Relaxed structures from a DFT study of Al(C2H5)2Cl adsorbed on Al-terminated NiAl(100)

They can include metastable forms and reference structures, such as a clean host or a free molecule. Learned potentials proposed many of the starting structures, and made any amorphous part.

A slab (Al49C4ClH10Ni36), relaxed in rev-vdW-DF2 with the first 48 atoms held:
100
Lattice="10.3862 0 0 -3.9947 9.5872 0 0 0 27.5" pbc="T T F"
Al 1.997 0.4 6
Al 5.992 1.198 6
Al -0.399 1.997 6
Al 3.595 2.796 6
Al 7.59 3.595 6
Al 1.198 4.394 6
Al 5.193 5.193 6
Al -1.198 5.992 6
Al 2.796 6.791 6
Al 6.791 7.59 6
Al 0.399 8.389 6
Al 4.394 9.188 6
Ni 0 0 7.44
Ni 3.995 0.799 7.44
Ni 7.989 1.598 7.44
Ni 1.598 2.397 7.44
Ni 5.593 3.196 7.44
Ni -0.799 3.995 7.44
Ni 3.196 4.794 7.44
Ni 7.19 5.593 7.44
Ni 0.799 6.392 7.44
Ni 4.794 7.19 7.44
Ni -1.598 7.989 7.44
Ni 2.397 8.788 7.44
Al 1.997 0.4 8.881
Al 5.992 1.198 8.881
Al -0.399 1.997 8.881
Al 3.595 2.796 8.881
Al 7.59 3.595 8.881
Al 1.198 4.394 8.881
Al 5.193 5.193 8.881
Al -1.198 5.992 8.881
Al 2.796 6.791 8.881
Al 6.791 7.59 8.881
Al 0.399 8.389 8.881
Al 4.394 9.188 8.881
Ni 0 0 10.321
Ni 3.995 0.799 10.321
Ni 7.989 1.598 10.321
Ni 1.598 2.397 10.321
Ni 5.593 3.196 10.321
Ni -0.799 3.995 10.321
Ni 3.196 4.794 10.321
Ni 7.19 5.593 10.321
Ni 0.799 6.392 10.321
Ni 4.794 7.19 10.321
Ni -1.598 7.989 10.321
Ni 2.397 8.788 10.321
Al 7.597 3.595 11.749
Al 1.991 0.411 11.783
Al 5.972 1.186 11.759
Al -0.387 1.991 11.757
Al 3.602 2.775 11.792
Al 1.227 4.417 11.763
Al 5.179 5.186 11.77
Al -1.192 6.023 11.778
Al 2.793 6.777 11.77
Al 6.804 7.604 11.768
Al 0.389 8.379 11.778
Al 4.374 9.181 11.76
Ni 7.977 1.608 13.137
Ni -0.765 4.027 13.135
Ni 5.649 3.201 13.239
Ni 7.21 5.561 13.16
Ni 4.802 7.203 13.187
Ni 10.324 -0.001 13.274
Ni 4.022 0.703 13.289
Ni 1.552 2.475 13.285
Ni 3.228 4.736 13.33
Ni 0.777 6.425 13.308
Ni -1.578 8.028 13.318
Ni 2.33 8.755 13.267
Al 1.941 0.465 14.565
Al 6.036 1.212 14.573
Al -0.491 2.027 14.602
Al 3.642 2.721 14.598
Al 1.181 4.444 14.645
Al 5.254 5.205 14.62
Al 2.849 6.776 14.563
Al 6.778 7.561 14.589
Al 4.333 9.194 14.604
Al 7.649 3.578 14.682
Al -1.267 6.007 14.681
Al 0.396 8.366 14.838
Al -1.394 4.501 16.808
Cl 1.013 4.206 16.947
C 0.436 8.441 16.851
H 1.317 9.044 17.139
H 2.951 0.437 17.197
H 0.641 7.417 17.215
H -1.705 8.374 17.317
C -0.817 8.993 17.534
H -0.715 9.044 18.631
C 8.492 4.49 18.721
H 7.398 4.639 18.763
H 8.671 3.472 19.109
H -1.379 6.558 19.244
H -0.082 5.396 19.568
C -1.174 5.533 19.589
H -1.488 5.474 20.643

A slab (Al49C4ClH10Ni36), relaxed in rev-vdW-DF2 with the first 48 atoms held:
100
Lattice="10.3862 0 0 -3.9947 9.5872 0 0 0 27.5" pbc="T T F"
Al 1.997 0.4 6
Al 5.992 1.198 6
Al -0.399 1.997 6
Al 3.595 2.796 6
Al 7.59 3.595 6
Al 1.198 4.394 6
Al 5.193 5.193 6
Al -1.198 5.992 6
Al 2.796 6.791 6
Al 6.791 7.59 6
Al 0.399 8.389 6
Al 4.394 9.188 6
Ni 0 0 7.44
Ni 3.995 0.799 7.44
Ni 7.989 1.598 7.44
Ni 1.598 2.397 7.44
Ni 5.593 3.196 7.44
Ni -0.799 3.995 7.44
Ni 3.196 4.794 7.44
Ni 7.19 5.593 7.44
Ni 0.799 6.392 7.44
Ni 4.794 7.19 7.44
Ni -1.598 7.989 7.44
Ni 2.397 8.788 7.44
Al 1.997 0.4 8.881
Al 5.992 1.198 8.881
Al -0.399 1.997 8.881
Al 3.595 2.796 8.881
Al 7.59 3.595 8.881
Al 1.198 4.394 8.881
Al 5.193 5.193 8.881
Al -1.198 5.992 8.881
Al 2.796 6.791 8.881
Al 6.791 7.59 8.881
Al 0.399 8.389 8.881
Al 4.394 9.188 8.881
Ni 0 0 10.321
Ni 3.995 0.799 10.321
Ni 7.989 1.598 10.321
Ni 1.598 2.397 10.321
Ni 5.593 3.196 10.321
Ni -0.799 3.995 10.321
Ni 3.196 4.794 10.321
Ni 7.19 5.593 10.321
Ni 0.799 6.392 10.321
Ni 4.794 7.19 10.321
Ni -1.598 7.989 10.321
Ni 2.397 8.788 10.321
Al 5.998 1.209 11.75
Al 7.595 3.604 11.746
Al 1.992 0.383 11.753
Al -0.392 1.98 11.766
Al 3.604 2.815 11.753
Al 1.226 4.41 11.768
Al 5.178 5.211 11.769
Al -1.203 5.989 11.791
Al 2.8 6.793 11.803
Al 6.772 7.594 11.773
Al 0.386 8.369 11.765
Al 4.394 9.162 11.781
Ni 4.019 0.805 13.148
Ni 7.993 1.594 13.172
Ni 1.611 2.394 13.168
Ni -0.744 3.983 13.216
Ni 7.155 5.605 13.217
Ni 2.339 8.817 13.239
Ni 5.605 3.235 13.261
Ni 3.236 4.797 13.317
Ni 0.763 6.381 13.292
Ni -1.65 7.957 13.268
Ni 6.404 9.549 13.295
Ni 4.83 7.193 13.407
Al 7.659 3.571 14.531
Al 2.059 0.44 14.551
Al 5.984 1.234 14.603
Al -0.378 1.98 14.62
Al 3.59 2.748 14.584
Al 1.229 4.359 14.626
Al 2.758 6.823 14.621
Al 0.347 8.41 14.612
Al 4.339 9.241 14.598
Al 5.214 5.168 14.658
Al -1.203 5.929 14.714
Al 6.831 7.592 14.736
H -3.518 8.931 16.385
Cl 5.673 4.881 16.934
Al 7.788 6.025 16.911
C 6.906 7.982 16.966
H 4.759 7.78 17.343
H -2.545 8.185 17.535
C 5.686 7.992 17.899
H 0.186 6.083 18.291
H 5.569 8.976 18.381
C -1.925 5.676 18.736
H 5.764 7.236 18.693
H -1.802 4.583 18.838
H -0.681 7.48 18.948
C -0.589 6.383 19.015
H 7.704 5.966 19.486
H -0.202 6.157 20.021

A slab (Al49C4ClH10Ni36), relaxed in rev-vdW-DF2 with the first 48 atoms held:
100
Lattice="10.3862 0 0 -3.9947 9.5872 0 0 0 27.5" pbc="T T F"
Al 1.997 0.4 6
Al 5.992 1.198 6
Al -0.399 1.997 6
Al 3.595 2.796 6
Al 7.59 3.595 6
Al 1.198 4.394 6
Al 5.193 5.193 6
Al -1.198 5.992 6
Al 2.796 6.791 6
Al 6.791 7.59 6
Al 0.399 8.389 6
Al 4.394 9.188 6
Ni 0 0 7.44
Ni 3.995 0.799 7.44
Ni 7.989 1.598 7.44
Ni 1.598 2.397 7.44
Ni 5.593 3.196 7.44
Ni -0.799 3.995 7.44
Ni 3.196 4.794 7.44
Ni 7.19 5.593 7.44
Ni 0.799 6.392 7.44
Ni 4.794 7.19 7.44
Ni -1.598 7.989 7.44
Ni 2.397 8.788 7.44
Al 1.997 0.4 8.881
Al 5.992 1.198 8.881
Al -0.399 1.997 8.881
Al 3.595 2.796 8.881
Al 7.59 3.595 8.881
Al 1.198 4.394 8.881
Al 5.193 5.193 8.881
Al -1.198 5.992 8.881
Al 2.796 6.791 8.881
Al 6.791 7.59 8.881
Al 0.399 8.389 8.881
Al 4.394 9.188 8.881
Ni 0 0 10.321
Ni 3.995 0.799 10.321
Ni 7.989 1.598 10.321
Ni 1.598 2.397 10.321
Ni 5.593 3.196 10.321
Ni -0.799 3.995 10.321
Ni 3.196 4.794 10.321
Ni 7.19 5.593 10.321
Ni 0.799 6.392 10.321
Ni 4.794 7.19 10.321
Ni -1.598 7.989 10.321
Ni 2.397 8.788 10.321
Al 1.991 0.4 11.75
Al 5.986 1.221 11.793
Al -0.412 2.004 11.756
Al 3.615 2.809 11.758
Al 7.596 3.583 11.784
Al 1.218 4.401 11.76
Al 5.203 5.203 11.778
Al -1.211 5.978 11.767
Al 2.799 6.806 11.77
Al 6.785 7.559 11.777
Al 0.414 8.396 11.771
Al 4.365 9.166 11.763
Ni 1.611 2.387 13.136
Ni 6.357 9.554 13.135
Ni 3.941 0.795 13.241
Ni 0.789 6.378 13.187
Ni -1.617 8.02 13.159
Ni 8.038 1.521 13.284
Ni 5.563 3.292 13.289
Ni -0.74 3.993 13.276
Ni 3.262 4.828 13.271
Ni 7.171 5.551 13.316
Ni 4.814 7.157 13.304
Ni 2.364 8.85 13.334
Al 5.948 1.278 14.602
Al -0.306 1.967 14.601
Al 3.549 2.783 14.574
Al 7.643 3.528 14.571
Al 1.258 4.388 14.605
Al -1.186 6.02 14.588
Al 2.742 6.808 14.561
Al 0.337 8.377 14.621
Al 4.412 9.138 14.645
Al 1.939 0.416 14.682
Al 6.858 7.571 14.673
Al 5.198 5.217 14.838
Al -3.399 9.05 16.804
C 5.143 5.161 16.851
Cl 4.586 9.383 16.948
H 4.315 4.485 17.134
H 6.753 3.723 17.246
H 4.838 6.167 17.198
H 7.261 5.426 17.346
C 6.429 4.734 17.562
H 6.312 4.694 18.659
C -2.892 9.146 18.712
H 1.513 1.712 18.815
H -1.837 8.831 18.788
C 0.912 0.95 19.336
H -0.138 1.277 19.289
H -3.481 8.39 19.262
H 1.21 0.968 20.397

A slab (Al49C4ClH10Ni36), relaxed in rev-vdW-DF2 with the first 48 atoms held:
100
Lattice="10.3862 0 0 -3.9947 9.5872 0 0 0 27.5" pbc="T T F"
Al 1.997 0.4 6
Al 5.992 1.198 6
Al -0.399 1.997 6
Al 3.595 2.796 6
Al 7.59 3.595 6
Al 1.198 4.394 6
Al 5.193 5.193 6
Al -1.198 5.992 6
Al 2.796 6.791 6
Al 6.791 7.59 6
Al 0.399 8.389 6
Al 4.394 9.188 6
Ni 0 0 7.44
Ni 3.995 0.799 7.44
Ni 7.989 1.598 7.44
Ni 1.598 2.397 7.44
Ni 5.593 3.196 7.44
Ni -0.799 3.995 7.44
Ni 3.196 4.794 7.44
Ni 7.19 5.593 7.44
Ni 0.799 6.392 7.44
Ni 4.794 7.19 7.44
Ni -1.598 7.989 7.44
Ni 2.397 8.788 7.44
Al 1.997 0.4 8.881
Al 5.992 1.198 8.881
Al -0.399 1.997 8.881
Al 3.595 2.796 8.881
Al 7.59 3.595 8.881
Al 1.198 4.394 8.881
Al 5.193 5.193 8.881
Al -1.198 5.992 8.881
Al 2.796 6.791 8.881
Al 6.791 7.59 8.881
Al 0.399 8.389 8.881
Al 4.394 9.188 8.881
Ni 0 0 10.321
Ni 3.995 0.799 10.321
Ni 7.989 1.598 10.321
Ni 1.598 2.397 10.321
Ni 5.593 3.196 10.321
Ni -0.799 3.995 10.321
Ni 3.196 4.794 10.321
Ni 7.19 5.593 10.321
Ni 0.799 6.392 10.321
Ni 4.794 7.19 10.321
Ni -1.598 7.989 10.321
Ni 2.397 8.788 10.321
Al 2.021 0.402 11.793
Al 5.997 1.212 11.778
Al -0.408 1.962 11.762
Al 3.583 2.797 11.785
Al 7.563 3.577 11.778
Al 1.209 4.385 11.757
Al 5.184 5.175 11.768
Al -1.196 5.986 11.75
Al 2.795 6.812 11.76
Al 6.792 7.605 11.771
Al 0.404 8.412 11.759
Al 4.406 9.196 11.77
Ni -0.817 3.949 13.134
Ni 0.785 6.399 13.135
Ni 7.226 5.585 13.162
Ni 4.785 7.176 13.187
Ni -1.581 7.938 13.241
Ni 4.096 0.808 13.29
Ni 7.951 1.604 13.305
Ni 1.51 2.413 13.283
Ni 5.564 3.163 13.32
Ni 3.169 4.847 13.277
Ni 2.404 8.863 13.27
Ni -3.924 9.579 13.331
Al 2.088 0.389 14.601
Al -0.45 1.992 14.642
Al 3.513 2.82 14.571
Al 1.132 4.468 14.605
Al 5.213 5.216 14.588
Al 2.767 6.843 14.605
Al 6.803 7.528 14.62
Al 0.405 8.34 14.574
Al 4.431 9.144 14.56
Al 7.55 3.65 14.68
Al -1.16 5.944 14.68
Al 6.013 1.211 14.839
Al -1.497 4.329 16.804
C 5.982 1.138 16.852
Cl -0.288 2.229 16.945
H 5.678 0.113 17.135
H 7.027 1.246 17.2
H 4.033 2.068 17.244
H 5.407 3.194 17.349
C 5.091 2.159 17.563
H 5.096 2.034 18.659
C -1.571 4.836 18.713
H -2.251 5.702 18.797
H 0.284 6.009 18.785
H 8.338 4.011 19.271
H 0.491 4.315 19.262
C -0.198 5.172 19.316
H -0.275 5.46 20.378

A slab (Al49C4ClH10Ni36), relaxed in rev-vdW-DF2 with the first 48 atoms held:
100
Lattice="10.3862 0 0 -3.9947 9.5872 0 0 0 27.5" pbc="T T F"
Al 1.997 0.4 6
Al 5.992 1.198 6
Al -0.399 1.997 6
Al 3.595 2.796 6
Al 7.59 3.595 6
Al 1.198 4.394 6
Al 5.193 5.193 6
Al -1.198 5.992 6
Al 2.796 6.791 6
Al 6.791 7.59 6
Al 0.399 8.389 6
Al 4.394 9.188 6
Ni 0 0 7.44
Ni 3.995 0.799 7.44
Ni 7.989 1.598 7.44
Ni 1.598 2.397 7.44
Ni 5.593 3.196 7.44
Ni -0.799 3.995 7.44
Ni 3.196 4.794 7.44
Ni 7.19 5.593 7.44
Ni 0.799 6.392 7.44
Ni 4.794 7.19 7.44
Ni -1.598 7.989 7.44
Ni 2.397 8.788 7.44
Al 1.997 0.4 8.881
Al 5.992 1.198 8.881
Al -0.399 1.997 8.881
Al 3.595 2.796 8.881
Al 7.59 3.595 8.881
Al 1.198 4.394 8.881
Al 5.193 5.193 8.881
Al -1.198 5.992 8.881
Al 2.796 6.791 8.881
Al 6.791 7.59 8.881
Al 0.399 8.389 8.881
Al 4.394 9.188 8.881
Ni 0 0 10.321
Ni 3.995 0.799 10.321
Ni 7.989 1.598 10.321
Ni 1.598 2.397 10.321
Ni 5.593 3.196 10.321
Ni -0.799 3.995 10.321
Ni 3.196 4.794 10.321
Ni 7.19 5.593 10.321
Ni 0.799 6.392 10.321
Ni 4.794 7.19 10.321
Ni -1.598 7.989 10.321
Ni 2.397 8.788 10.321
Al 2.003 0.408 11.746
Al 6.797 7.601 11.75
Al 6.02 1.215 11.768
Al -0.415 2.015 11.769
Al 3.591 2.793 11.79
Al 7.594 3.598 11.803
Al 1.179 4.398 11.773
Al 5.18 5.173 11.765
Al -1.199 5.966 11.781
Al 2.791 6.775 11.753
Al 0.407 8.371 11.765
Al 4.403 9.206 11.753
Ni 4.819 7.196 13.148
Ni 4.049 0.787 13.215
Ni 1.563 2.409 13.217
Ni 7.133 5.621 13.239
Ni -1.595 7.986 13.172
Ni 2.41 8.785 13.168
Ni 0.013 0.039 13.261
Ni 8.03 1.601 13.318
Ni 5.557 3.185 13.292
Ni 3.144 4.762 13.268
Ni 0.812 6.354 13.295
Ni -0.763 3.997 13.407
Al 2.066 0.375 14.532
Al 6.022 1.163 14.625
Al 7.552 3.628 14.621
Al 5.14 5.214 14.612
Al -1.253 6.046 14.598
Al 2.858 6.831 14.552
Al 6.783 7.625 14.603
Al 0.421 8.372 14.62
Al 4.388 9.139 14.584
Al -0.379 1.972 14.658
Al 3.591 2.734 14.713
Al 1.238 4.396 14.734
H 1.271 5.734 16.383
Cl 0.083 1.686 16.935
Al 2.196 2.832 16.909
C 1.312 4.788 16.967
H -0.834 4.58 17.344
H 2.247 4.994 17.534
C 0.092 4.796 17.9
H 4.992 2.851 18.257
H -0.028 5.781 18.379
C 2.88 2.485 18.731
H 0.173 4.042 18.695
H 2.986 1.391 18.842
H 4.157 4.271 18.906
C 4.23 3.173 18.986
H 2.137 2.795 19.487
H 4.626 2.954 19.991

A slab (Al49C4ClH10Ni36), relaxed in rev-vdW-DF2 with the first 48 atoms held:
100
Lattice="10.3862 0 0 -3.9947 9.5872 0 0 0 27.5" pbc="T T F"
Al 1.997 0.4 6
Al 5.992 1.198 6
Al -0.399 1.997 6
Al 3.595 2.796 6
Al 7.59 3.595 6
Al 1.198 4.394 6
Al 5.193 5.193 6
Al -1.198 5.992 6
Al 2.796 6.791 6
Al 6.791 7.59 6
Al 0.399 8.389 6
Al 4.394 9.188 6
Ni 0 0 7.44
Ni 3.995 0.799 7.44
Ni 7.989 1.598 7.44
Ni 1.598 2.397 7.44
Ni 5.593 3.196 7.44
Ni -0.799 3.995 7.44
Ni 3.196 4.794 7.44
Ni 7.19 5.593 7.44
Ni 0.799 6.392 7.44
Ni 4.794 7.19 7.44
Ni -1.598 7.989 7.44
Ni 2.397 8.788 7.44
Al 1.997 0.4 8.881
Al 5.992 1.198 8.881
Al -0.399 1.997 8.881
Al 3.595 2.796 8.881
Al 7.59 3.595 8.881
Al 1.198 4.394 8.881
Al 5.193 5.193 8.881
Al -1.198 5.992 8.881
Al 2.796 6.791 8.881
Al 6.791 7.59 8.881
Al 0.399 8.389 8.881
Al 4.394 9.188 8.881
Ni 0 0 10.321
Ni 3.995 0.799 10.321
Ni 7.989 1.598 10.321
Ni 1.598 2.397 10.321
Ni 5.593 3.196 10.321
Ni -0.799 3.995 10.321
Ni 3.196 4.794 10.321
Ni 7.19 5.593 10.321
Ni 0.799 6.392 10.321
Ni 4.794 7.19 10.321
Ni -1.598 7.989 10.321
Ni 2.397 8.788 10.321
Al 1.994 0.429 11.773
Al 5.998 1.211 11.751
Al -0.386 1.999 11.765
Al 3.606 2.817 11.795
Al 7.6 3.593 11.76
Al 1.204 4.389 11.78
Al 5.166 5.18 11.792
Al -1.209 5.992 11.783
Al 2.79 6.768 11.765
Al 6.785 7.571 11.76
Al 0.398 8.379 11.75
Al 4.398 9.196 11.751
Ni 2.404 8.797 13.148
Ni 4.018 0.783 13.187
Ni 0.789 6.361 13.236
Ni 4.759 7.208 13.222
Ni -1.604 8.036 13.216
Ni 6.39 9.548 13.193
Ni 7.99 1.606 13.264
Ni 1.635 2.473 13.324
Ni 5.67 3.176 13.282
Ni -0.783 3.999 13.266
Ni 7.164 5.549 13.269
Ni 3.09 4.792 13.39
Al -0.373 1.934 14.536
Al 2.008 0.414 14.618
Al 5.991 1.142 14.599
Al 3.679 2.761 14.627
Al 5.152 5.203 14.598
Al -1.237 6.092 14.617
Al 2.762 6.867 14.595
Al 6.77 7.583 14.597
Al 0.414 8.39 14.595
Al 4.387 9.195 14.617
Al 7.637 3.593 14.651
Al 1.087 4.437 14.824
H 1.717 3.251 16.716
Cl 7.944 3.538 16.99
C 1.199 4.205 16.951
Al -0.816 5.309 16.963
H 3.135 5.154 17.228
H 0.434 3.768 17.641
C 2.158 5.119 17.735
H 1.801 6.158 17.805
H -2.541 7.483 18.274
H 2.327 4.754 18.76
C -0.972 6.035 18.794
H 7.218 5.951 18.905
C -2.352 6.683 19.009
H -0.179 6.784 18.959
H -0.8 5.239 19.54
H -2.443 7.135 20.01
